DFT results

α-cristobalite SiO2(101) with 4.9 Q³ silanols/nm², Hf atom (in C6H17HfN2O; bonded to O and 2 N, and to 2 O of the surface) of the adsorbed product of the step O-Hf(NEtMe)3* + H2O → O-Hf(NEtMe)2(OH)* + HNEtMe (earlier: Hf(NEtMe)4 binds at O-H and loses NEtMe as HNEtMe), coverage = 0.61/nm2 by r²SCAN on r²SCAN+rVV10 geometries (remark: the product may have lower forms) -> Bader charge of Hf (ground state) 2.47 e, Bader charge of Hf (with the core hole, counting its charge) 2.53 e, adsorbate's gain of Bader electrons with the core hole (which overstates the charge transfer) 0.21
hydroxylated m-HfO2(-111) with terminal and bridging OH coverages of 2.3 and 2.3 nm⁻², surface Hf atom (bonded to 7 O; 1.6 Å below the adsorbate-free surface's top heavy atom) beside reacted HF (split into F (on Hf) and H (on O)), coverage = 0.76/nm2 by r²SCAN on r²SCAN+rVV10 geometries (remark: other products may be lower) -> Bader charge of Hf (ground state) 2.69 e, Bader charge of Hf (with the core hole, counting its charge) 2.84 e
β-Si3N4 (0001) with surface densities of 6.0 nm⁻² for NH2 and 6.0 nm⁻² for NH, Hf atom (in H4HfN2; bonded to 2 N, and to 4 N of the surface) of the adsorbed product of the step N-H* + N-Hf(NH2)3* → (N)2Hf(NH2)2* + NH3 (earlier: HfCl4 binds at N-H and loses Cl as HCl, then NH3 replaces the grafted group's Cl with NH2, releasing HCl (three times)), coverage = 0.67/nm2 by r²SCAN on r²SCAN+rVV10 geometries (remark: the product may have lower forms) -> Bader charge of Hf (ground state) 2.47 e, Bader charge of Hf (with the core hole, counting its charge) 2.51 e, adsorbate's gain of Bader electrons with the core hole (which overstates the charge transfer) 0.61
HfZrO4 in Pc, Y on Hf's site, polar orthorhombic phase, Hf and Zr in alternate (001) planes, charge -1 by DFT-r2SCAN -> Bader charge of Hf (one atom 3.6 Å from the defect's centre) 2.65 e, Bader charge of Zr (one atom 3.7 Å from the defect's centre) 2.66 e, Bader charge of Hf (one atom 3.8 Å from the defect's centre) 2.64 e